We ran HISS on AuNi₃La₂As₄ (space group P-4m2, No. 115) and found that its electronic DOS in a window of about ±0.4 eV centered on the Fermi energy is 0.286 states/eV per atom.

We ran GGA-PBEsol on HfZrGa2 (space group I-4m2) and found that its elastic stiffness constant C33 is 286.5 GPa, its elastic stiffness constant C44 is 66.41 GPa, its Poisson's ratio (Voigt–Reuss–Hill average) is 0.237, its aggregate compressional wave velocity V_P is 5.090 km/s, its aggregate shear-wave velocity V_S is 2.986 km/s and its θ_D^el is 373.2 K.

We ran DD-r2SCANH on Ag₂BeSiSe₄ (space group I-4, No. 82) and found that its calculated maximum gap around the Fermi energy is 2.776 eV and its calculated energy gap between occupied and unoccupied states is 2.776 eV.

When a neutral Pd antisite on the Sc site (8-fold site) in Ga₃PdSc₄ (space group P4/mmm, No. 123) (32-atom host supercell) is calculated with HSE03, the electronic DOS in a window of about ±0.4 eV centered on the Fermi energy is 0.468 states/eV per atom.